Simulation summary

* ZrAl3 in I4/mmm, no. 139, silicon substituting for aluminum (SiAl), Al 4d site, D0_23 structure: r2SCAN (remark: not checked against measurements) defect formation energy relative to the lowest-energy Si site at the Al-rich limit where a native defect becomes spontaneous 0.22 eV, defect formation energy relative to the lowest-energy Si site at the Zr-rich limit where a native defect becomes spontaneous 0.22 eV, ΔEf relative to the most stable Si site (midpoint chemical potentials) 0.22 eV
* NbAl3 in I4/mmm, no. 139, silicon substituting for aluminum (SiAl), Al 4d site, D0_22 structure: r2SCAN (remark: not checked against measurements) defect formation energy relative to the lowest-energy Si site at the Al-rich limit where a native defect becomes spontaneous 0.00 eV, defect formation energy relative to the lowest-energy Si site at the Nb-rich limit where a native defect becomes spontaneous 0.00 eV, ΔEf relative to the most stable Si site (midpoint chemical potentials) 0.00 eV